formula  space group  theory  remark  energy relative to the composition-weighted average of K$_{3}$AuO and Na$_{3}$AuO in their Pm$\bar{3}$m forms [meV atom⁻¹]
KNa2AuO  P4/mmm  MACE-MPA-0 (machine-learned potential)  doubtful: the cell and its end members may not have kept one structure  11.04